{"compound": "orthorhombic Ba2CoO3", "space_group": "Immm, orthorhombic", "method": "r²SCAN", "density of states N(E) averaged over approximately EF ± 0.4 eV [states/eV per atom]": 0.300, "spin polarization around the Fermi energy [%]": -63.94, "highest phonon frequency at q = 0 for the cell used in the calculation [cm⁻¹]": 497.4, "maximum local spin moment [Bohr magnetons]": 1.385}
{"compound": "MgCd2S3", "space_group": "P-3m1", "method": "r2SCAN+D4", "average volume per atom [Å^3/atom]": 19.2}
{"compound": "monoclinic Na2TlInBr4", "space_group": "P2/m, monoclinic", "system": "under uniaxial strain of +3% in the [100] direction", "method": "N12", "ΔE vs. the undeformed cell [meV/atom]": 1.199, "uniaxial stress (tension positive) [GPa]": 0.466}
{"compound": "monoclinic PbMg2CdZn2Se6", "space_group": "Cm, monoclinic", "method": "HSE06", "me* [m_e]": 0.28}
{"compound": "monoclinic ZrTi3Zn2N2", "space_group": "Pm, monoclinic", "method": "optPBE-vdW", "formation energy [eV per atom]": -1.06}
{"compound": "cubic KBaHf2O6", "space_group": "Fm-3m, cubic", "method": "HSE06", "calculated band gap Eg [eV]": 0.00}
{"compound": "trigonal Ca2MgS3", "space_group": "P-3m1, trigonal", "method": "LDA", "formation energy [eV per atom]": -2.09}
{"compound": "tetragonal SrHg2Mg2", "space_group": "I4/mmm, tetragonal", "method": "MS-PBEl", "density of states N(E) averaged over approximately EF ± 0.2 eV [states/eV per atom]": 0.540}